Calculated properties

formula	symmetry	theory	energy of formation [eV/atom]
cubic K3SbBr6	Fm-3m	revTPSS	-1.3